CoNi2Al4 (C2/m), (100) surface, 4.4 Å film | WC (remark: doubtful: it includes the strain energy of another functional's geometry) | surface energy 1.76 J/m2